cubic In2O3(110) covered by cubic CuCl(110) was studied in r2SCAN+rVV10, where its work of separation equals 1.11 J/m^2, its closest atomic contact across the interface equals 1.85 Å and its interfacial dipole shift equals 0.280 eV.